compound	system	functional	vacuum level shift relative to the unmodified surface, referenced to the electrostatic potential deep in the slab [eV]
hydroxylated m-HfO2 (-111) surface, terminal OH density 2.3 nm⁻² and bridging OH density 2.3 nm⁻², following replacement of 0.8 OH nm⁻² by Cl	surface area of 1.31 nm² per cell	RPBE//r2SCAN+rVV10	-0.19